Simulation summary

1. dissociation of Mo(HN(CH3)2)(NH2)* into Mo(NH2)* and HN(CH3)2* on Mo/N-terminated β-Mo2N(001): rev-vdW-DF2 d(Mo–N) at the transition state for the bond being cleaved 2.79 angstrom, rigid-slab imaginary frequency at the first-order saddle point, given as a positive number 113 cm^-1, total net Bader charge of the adsorbed species in the TS geometry -0.11 e, zero-point energy correction to the forward activation energy -0.06 eV